* K1 Mn1 Sb1 (P4/nmm, no. 129): evGW@r²SCAN calculated band gap 1.71 eV